cadmium telluride (space group F-43m, No. 216), uniaxial strain ⊥ (100), zero transverse strain
functional: r2SCAN
remark: past the first instability in r2SCAN
bond distance r_Cd–Te (bond with the largest elongation, ε_tensile = 27%): 3.114 Å
bond distance r_Cd–Te (bond with the largest elongation, ε_tensile = 30%): 3.147 Å
bond distance r_Cd–Te (bond with the largest elongation, ε_tensile = 33%): 3.181 Å
bond distance r_Cd–Te (bond with the largest elongation, ε_tensile = 36%): 3.215 Å
bond distance r_Cd–Te (bond with the largest elongation, ε_tensile = 39%): 3.249 Å
bond distance r_Cd–Te (bond with the largest elongation, ε_tensile = 42%): 3.283 Å